[r2SCAN+U] Ba2LaFe3O8 (P4/mmm): separation of the two highest valence bands in the VBM spin channel = 0.98 eV
[r2SCAN+U] O3-NaCrO₂: separation of the two highest valence bands in the VBM spin channel = 0.06 eV
[r2SCAN+U] monoclinic La₂MgMoO₆ (P2₁/c, no. 14): separation of the two highest valence bands in the VBM spin channel = 0.00 eV
[r2SCAN+rVV10] monoclinic TlRuH₂F₈ (C2/m, no. 12): separation of the two highest valence bands in the VBM spin channel = 0.24 eV
[r2SCAN] Rb2Ba2IrO6 (C2/m): separation of the two highest valence bands in the VBM spin channel = 0.01 eV
[r2SCAN+U+rVV10] trigonal CsNiRuBr₆ (P312, no. 149): separation of the two highest valence bands in the VBM spin channel = 0.01 eV
[r2SCAN+U] monoclinic Li₂Mn(CO₃)(SO₄) (P2₁/m, no. 11): separation of the two highest valence bands in the VBM spin channel = 0.00 eV
[r2SCAN] tetragonal CaMnPH (P4/nmm, no. 129): separation of the two highest valence bands in the VBM spin channel = 0.00 eV